Crystal, Space group, Theory, Calculated band gap [eV]
cesium hexachloromolybdate(IV) (Cs2MoCl6), No. 225, r2SCAN+U+rVV10, 1.20
cubic Cr3B7O13Br boracite, -, HSE, 4.36
Co5AlSi2, Immm, r²SCAN, 0.00
scandium gallium hafnium oxide (ScGaHfO5), No. 15, r²SCAN, 4.96